r²SCAN+rVV10 run on trigonal SrCa2Te3 (space group P-3m1) finished: conduction-band density-of-states effective mass = 0.94 m0, effective density of states in the conduction band at 300 K = 2.3e+19 cm⁻³, splitting between the lowest and second-lowest conduction bands = 1.37 eV, mh* = 0.61 m0, mh* (DOS) = 0.84 m0, effective DOS Nv (T = 300 K) = 1.9e+19 cm⁻³
r²SCAN+U run on orthorhombic KUWO6 (space group Imma) finished: conduction-band density-of-states effective mass = 2.2 m0, effective density of states in the conduction band at 300 K = 8.4e+19 cm⁻³, ΔE to next CB (same spin) = 0.00 eV, mh* (DOS) = 37 m0, effective DOS Nv (T = 300 K) = 5.8e+21 cm⁻³, separation of the two highest valence bands in the VBM spin channel = 0.00 eV
r²SCAN+U run on Ca2FeVO6 (space group P21/c) finished: conduction-band density-of-states effective mass = 3.3 m0, effective density of states in the conduction band at 300 K = 1.5e+20 cm⁻³, ΔE to next CB (same spin) = 0.00 eV, mh* = 3.4 m0, mh* (DOS) = 2.8 m0, effective DOS Nv (T = 300 K) = 1.2e+20 cm⁻³
r²SCAN+U+rVV10 run on orthorhombic Pb3MnBr8 (space group C222) finished: conduction-band density-of-states effective mass = 0.49 m0, effective density of states in the conduction band at 300 K = 8.7e+18 cm⁻³, ΔE to next CB (same spin) = 0.12 eV, energy offset to the CBM of the other spin channel = 0.00 eV, mh* = 0.41 m0, mh* (DOS) = 0.52 m0
r²SCAN+rVV10 run on monoclinic CsAgTeS3 (space group P21/c) finished: conduction-band density-of-states effective mass = 3.1 m0, effective density of states in the conduction band at 300 K = 1.4e+20 cm⁻³, splitting between the lowest and second-lowest conduction bands = 0.02 eV, mh* = 1.6 m0, mh* (DOS) = 2.5 m0, effective DOS Nv (T = 300 K) = 1e+20 cm⁻³
r²SCAN+rVV10 run on Cs2SnBrCl3 (space group I4mm) finished: conduction-band density-of-states effective mass = 0.83 m0, effective density of states in the conduction band at 300 K = 1.9e+19 cm⁻³, splitting between the lowest and second-lowest conduction bands = 0.00 eV, mh* = 0.22 m0, mh* (DOS) = 0.77 m0, effective DOS Nv (T = 300 K) = 1.7e+19 cm⁻³
r²SCAN+rVV10 run on tetragonal barium ditelluride (space group I4/mcm) finished: conduction-band density-of-states effective mass = 1.7 m0, effective density of states in the conduction band at 300 K = 5.4e+19 cm⁻³, splitting between the lowest and second-lowest conduction bands = 0.64 eV, mh* = 0.42 m0, mh* (DOS) = 0.54 m0, effective DOS Nv (T = 300 K) = 9.8e+18 cm⁻³
r²SCAN+U run on tetragonal Mn2VF6 (space group P42/mnm) finished: conduction-band density-of-states effective mass = 0.56 m0, effective density of states in the conduction band at 300 K = 1e+19 cm⁻³, ΔE to next CB (same spin) = 1.16 eV, mh* (DOS) = 26 m0, effective DOS Nv (T = 300 K) = 3.4e+21 cm⁻³, separation of the two highest valence bands in the VBM spin channel = 0.05 eV
r²SCAN+rVV10 run on monoclinic Na2CdPaSe4 (space group P2/m) finished: conduction-band density-of-states effective mass = 8.1 m0, effective density of states in the conduction band at 300 K = 5.7e+20 cm⁻³, ΔE to next CB (same spin) = 0.09 eV, mh* (DOS) = 18 m0, effective DOS Nv (T = 300 K) = 1.9e+21 cm⁻³, separation of the two highest valence bands in the VBM spin channel = 0.08 eV
r²SCAN+rVV10 run on monoclinic TlCuCdS2 (space group P2/c) finished: conduction-band density-of-states effective mass = 0.62 m0, effective density of states in the conduction band at 300 K = 1.2e+19 cm⁻³, splitting between the lowest and second-lowest conduction bands = 0.23 eV, mh* = 1.2 m0, mh* (DOS) = 2.0 m0, effective DOS Nv (T = 300 K) = 7.1e+19 cm⁻³
r²SCAN+U+rVV10 run on trigonal Ni2IBr3 (space group P-3m1) finished: conduction-band density-of-states effective mass = 9.3 m0, effective density of states in the conduction band at 300 K = 7.1e+20 cm⁻³, ΔE to next CB (same spin) = 0.02 eV, mh* = 1.6 m0, mh* (DOS) = 3.6 m0, effective DOS Nv (T = 300 K) = 1.7e+20 cm⁻³
r2SCAN run on YBS3 (space group P21/c) finished: conduction-band density-of-states effective mass = 1.7 m0, effective density of states in the conduction band at 300 K = 5.7e+19 cm⁻³, splitting between the lowest and second-lowest conduction bands = 0.00 eV, mh* = 1.5 m0, mh* (DOS) = 2.8 m0, effective DOS Nv (T = 300 K) = 1.1e+20 cm⁻³
r2SCAN run on monoclinic plutonium(IV) selenite (space group P21/c) finished: conduction-band density-of-states effective mass = 12 m0, effective density of states in the conduction band at 300 K = 1.1e+21 cm⁻³, ΔE to next CB (same spin) = 0.00 eV, energy offset to the CBM of the other spin channel = 1.03 eV, mh* = 8.5 m0, mh* (DOS) = 7.7 m0
r²SCAN+rVV10 run on C20H8F10O4 (space group P-1) finished: conduction-band density-of-states effective mass = 3.9 m0, effective density of states in the conduction band at 300 K = 2e+20 cm⁻³, splitting between the lowest and second-lowest conduction bands = 1.44 eV, mh* = 3.5 m0, mh* (DOS) = 4.5 m0, effective DOS Nv (T = 300 K) = 2.4e+20 cm⁻³
r2SCAN run on trigonal Fr3AmSb2O6 (space group P-3m1) finished: conduction-band density-of-states effective mass = 2.4 m0, effective density of states in the conduction band at 300 K = 9.3e+19 cm⁻³, ΔE to next CB (same spin) = 1.18 eV, energy offset to the CBM of the other spin channel = 1.25 eV, mh* = 13 m0, mh* (DOS) = 10 m0
r2SCAN run on monoclinic Na5RhO4 (space group C2/m) finished: conduction-band density-of-states effective mass = 15 m0, effective density of states in the conduction band at 300 K = 1.5e+21 cm⁻³, ΔE to next CB (same spin) = 0.11 eV, mh* = 14 m0, mh* (DOS) = 11 m0, effective DOS Nv (T = 300 K) = 8.9e+20 cm⁻³
r²SCAN+rVV10 run on monoclinic Sr2Cu2Cl7 (space group C2/m) finished: conduction-band density-of-states effective mass = 2.6 m0, effective density of states in the conduction band at 300 K = 1e+20 cm⁻³, ΔE to next CB (same spin) = 3.67 eV, energy offset to the CBM of the other spin channel = 3.43 eV, mh* = 3.1 m0, mh* (DOS) = 2.4 m0
r²SCAN+rVV10 run on tetragonal Cs4SnS4 (space group P42/nmc) finished: conduction-band density-of-states effective mass = 0.53 m0, effective density of states in the conduction band at 300 K = 9.6e+18 cm⁻³, splitting between the lowest and second-lowest conduction bands = 0.02 eV, mh* = 2.8 m0, mh* (DOS) = 7.0 m0, effective DOS Nv (T = 300 K) = 4.6e+20 cm⁻³
r²SCAN+rVV10 run on monoclinic Ba2GeSe4 (space group P21/m) finished: conduction-band density-of-states effective mass = 0.58 m0, effective density of states in the conduction band at 300 K = 1.1e+19 cm⁻³, splitting between the lowest and second-lowest conduction bands = 0.44 eV, mh* = 0.57 m0, mh* (DOS) = 1.4 m0, effective DOS Nv (T = 300 K) = 4e+19 cm⁻³
r2SCAN run on trigonal Cs2IrAgH6 (space group P-3m1) finished: conduction-band density-of-states effective mass = 2.0 m0, effective density of states in the conduction band at 300 K = 7.1e+19 cm⁻³, splitting between the lowest and second-lowest conduction bands = 1.00 eV, mh* = 9.7 m0, mh* (DOS) = 24 m0, effective DOS Nv (T = 300 K) = 3e+21 cm⁻³
r2SCAN run on monoclinic Mg3Zr2TiN6 (space group C2/m) finished: conduction-band density-of-states effective mass = 0.73 m0, effective density of states in the conduction band at 300 K = 1.6e+19 cm⁻³, splitting between the lowest and second-lowest conduction bands = 0.87 eV, mh* = 0.70 m0, mh* (DOS) = 1.1 m0, effective DOS Nv (T = 300 K) = 2.9e+19 cm⁻³
r2SCAN run on monoclinic Y3In5S12 (space group P21/m) finished: conduction-band density-of-states effective mass = 1.4 m0, effective density of states in the conduction band at 300 K = 4.2e+19 cm⁻³, splitting between the lowest and second-lowest conduction bands = 0.02 eV, mh* = 3.0 m0, mh* (DOS) = 5.4 m0, effective DOS Nv (T = 300 K) = 3.1e+20 cm⁻³
r²SCAN+U+rVV10 run on trigonal HgTiVI6 (space group P312) finished: conduction-band density-of-states effective mass = 3.5 m0, effective density of states in the conduction band at 300 K = 1.6e+20 cm⁻³, ΔE to next CB (same spin) = 0.03 eV, energy offset to the CBM of the other spin channel = 0.29 eV, mh* = 0.42 m0, mh* (DOS) = 0.34 m0
r²SCAN+rVV10 run on hexagonal La3AuSiSe7 (space group P63) finished: conduction-band density-of-states effective mass = 1.3 m0, effective density of states in the conduction band at 300 K = 3.9e+19 cm⁻³, splitting between the lowest and second-lowest conduction bands = 0.40 eV, mh* = 1.3 m0, mh* (DOS) = 2.2 m0, effective DOS Nv (T = 300 K) = 8.2e+19 cm⁻³